Calculated properties

Compound; Space group; System; Method; Bulk modulus [GPa]; expt.
CdZn5Se6; P3m1; using the CdZn5S6 cell parameters; Stillinger-Weber (force field); 154; -
WNb2CN2; P-6m2; -; MACE-MPA-0 (machine-learned potential); 300; -
PbCdS2; P4/mmm; using the SnCdS2 cell parameters; DFT-PBE; 70; -
rutile SnO2; -; -; AM05; 175; bulk modulus = 205 GPa
ordered Ba0.5Ca0.5ZrO3; Pm; -; SevenNet-l3i5 (machine-learned potential); 124; -
SnBr4; P-43m; -; r²SCAN+D3(BJ); 6; -
wurtzite AlAs; P6_3mc; using the GaAs cell parameters; DFT (LDA); 76; unstrained AlAs (zincblende, F-43m): bulk modulus = 77.9 GPa
ordered Cd0.5Zn0.5Ga2O4; F-43m; -; GFN1-xTB (tight binding); 87; -
Ta2WRu9; P4/mmm; -; SevenNet-0 (machine-learned potential); 283; -
Ru3Ge; Pm-3m; -; DFT-PBEsol; 275; -
wurtzite AlN; P63mc; -; PET-OMat-S+D3(BJ) (machine-learned potential); 196; bulk modulus = 200 GPa
CsCl-type CaHg; Pm-3m; -; DFT-PBE; 36; -
Ag3SCl; R3; -; DFT-PBEsol; 60; -
Ga5BAs6; P3m1; -; DFT-r2SCAN; 78; -
HfTiSi4; Amm2; -; PET-OMat-S (machine-learned potential); 128; -
ordered Ga0.5Al0.5Sb0.5As0.5; R3m; -; MACE-MPA-0 (machine-learned potential); 56; -
bcc W; -; -; GFN1-xTB (tight binding); 284; bulk modulus = 311 GPa (bcc)
FeNi3GaAl3; P4mm; -; PET-OMat-S (machine-learned potential); 160; -
δ-TiN; -; -; DFT-PBEsol; 305; bulk modulus = 318 GPa (rock-salt)
Ni; Fm-3m; -; DFT-r2SCAN; 213; bulk modulus = 186 GPa (isothermal)
RhNi3CuAl5; P4mm; -; SevenNet-0 (machine-learned potential); 157; -
InGa2Bi3; P3m1; -; PET-OMAD-S (machine-learned potential); 38; -
Sn3Ge2C9; R3m; -; PET-OMat-S (machine-learned potential); 112; -
Cu2ZnTiS4; I-42m; -; DFT-r2SCAN; 84; -